| Formula | Space group | Method | Remark | Mixing energy relative to Ca2Zn3Al and Ca2Cu3Al in the P63/mmc structure [meV per atom] |
|---|---|---|---|---|
| Al2Cu3Zn3Ca4 | Pm, #6 | HSEsol | doubtful | -1.523 |
| AlCuZn2Ca2 | Cmcm, #63 | r2SCAN | doubtful | 1.751 |